Computed values

Compound	Case	Method	Remark	Adsorption energy with surface reaction, referenced to the gas-phase molecule (exothermic negative) [eV]
adsorbed SiI₄ on a bare monoclinic HfO₂ (1̄11) surface	coverage 0.76 per nm², reacted: split into SiI3 (on Hf and O) and I (on Hf), 1 I-Si bond opened	r2SCAN+rVV10	not checked against measurements; other products may be lower	-3.31